DFT results

| Crystal | Case | Theory | Remark | Electron-impact ionisation rate coefficient for Maxwellian electrons at kT = 2 eV [m³/s] | Electron-impact ionisation rate coefficient for Maxwellian electrons at kT = 3 eV [m³/s] | Electron-impact ionisation rate coefficient for Maxwellian electrons at kT = 5 eV [m³/s] | Electron-impact ionisation rate coefficient for Maxwellian electrons at kT = 10 eV [m³/s] |
|---|---|---|---|---|---|---|---|
| gaseous Fe(PF3)3 | name: tris(trifluorophosphine)iron | binary-encounter-Bethe (BEB) theory on Hartree-Fock orbitals with an ωB97M-V threshold | not checked against measurements; Hartree-Fock's electronic state may differ from DFT's | 2.5e-16 | 1.7e-15 | 1.1e-14 | 7.4e-14 |
| gaseous WOCl4(SMe2) | name: tetrachloro(dimethyl sulfide)oxotungsten | binary-encounter-Bethe (BEB) theory on Hartree-Fock orbitals with an ωB97M-V threshold | not checked against measurements; Hartree-Fock's electronic state may differ from DFT's | 3.9e-16 | 3.8e-15 | 2.8e-14 | 1.6e-13 |
| gaseous PH2(OtBu) | name: (tert-butoxy)phosphine | binary-encounter-Bethe (BEB) theory on Hartree-Fock orbitals with an ωB97M-V threshold | not checked against measurements | 3e-16 | 2.5e-15 | 1.8e-14 | 9.9e-14 |
| gaseous IrCp(CO)2 | name: dicarbonyl(cyclopentadienyl)iridium | binary-encounter-Bethe (BEB) theory on Hartree-Fock orbitals with an ωB97M-V threshold | not checked against measurements; Hartree-Fock's electronic state may differ from DFT's | 7.9e-16 | 4.9e-15 | 2.8e-14 | 1.4e-13 |
| gaseous TiHF3 | name: trifluorohydridotitanium | binary-encounter-Bethe (BEB) theory on Hartree-Fock orbitals with an ωB97M-V threshold | not checked against measurements; Hartree-Fock's electronic state may differ from DFT's | 2.5e-17 | 3.2e-16 | 3.3e-15 | 2.5e-14 |
| gaseous BF(OH)2 | name: fluorodihydroxyborane | binary-encounter-Bethe (BEB) theory on Hartree-Fock orbitals with an ωB97M-V threshold | not checked against measurements | 2.1e-17 | 3e-16 | 3.1e-15 | 2.4e-14 |
| gaseous AsH2 | name: arsenic dihydride | binary-encounter-Bethe (BEB) theory on Hartree-Fock orbitals with an ωB97M-V threshold | not checked against measurements | 2.4e-16 | 1.8e-15 | 1e-14 | 4.5e-14 |
| gaseous YCl3(SMe2) | name: trichloro(dimethyl sulfide)yttrium | binary-encounter-Bethe (BEB) theory on Hartree-Fock orbitals with an ωB97M-V threshold | not checked against measurements; Hartree-Fock's electronic state may differ from DFT's | 3.8e-16 | 3.8e-15 | 2.8e-14 | 1.5e-13 |